Calculated properties

CaPdBi2 in #129, point defect V_Ca^0 by DFT (r2SCAN) => change in total supercell magnetisation on introducing a vacancy 0.00 μB
Mg8Hg3ZnSe12 in P1 by HSEsol => calculated E_g (with SOC) 2.21 eV, crystal density 4.79 g/cm³, decomposition energy (negative if stable) 28 meV/atom